Formula	System	Theory	DOS near E_F (about ±0.4 eV) [states/eV per atom]
Heusler TiCu2Al	Zn_Al, 1 in 8	DFT-PBEsol	0.436